With r2SCAN+rVV10, we obtain for a surface O atom (bonded to 2 H; accepting an H bond from O, donating an H bond to F; 0.2 Å below the adsorbate-free surface's top heavy atom) beside reacted HF (split into F (on Ga) and H2O (with OH from the slab, with no bond to the surface)) on β-phase Ga₂O₃ (010) facet with a hydroxyl layer of 5.8 terminally bound and 5.8 bridge-bonded OH per nm² (coverage 0.73 per nm²) (remark: other products may be lower) a shortest O-H bond distance of 0.96 angstrom, a max. O-H bond distance of 0.99 angstrom, a H···acceptor distance of the hydrogen bond accepted from O of 1.86 angstrom and a H···A contact length of the donated hydrogen bond (A = F) of 1.77 angstrom.

Calculations on an O atom (bonded to 2 H, and to Hf of the surface; donating an H bond to O) of intact adsorbed H2O on monoclinic HfO₂(001) after fluorination, with 7.6 F atoms/nm² in bridge sites (coverage 0.95 per nm²) with r2SCAN+rVV10 (remark: one of several forms of this termination; the surface is metastable, as it has a lower form) yield a shortest O-H bond distance of 0.96 angstrom, a max. O-H bond distance of 0.98 angstrom, an O–Hf(surf) bond length of 2.26 angstrom, a H···A contact length of the donated hydrogen bond (A = O) of 1.90 angstrom and a vertical distance above the highest heavy atom of the adsorbate-free surface of 0.9 angstrom.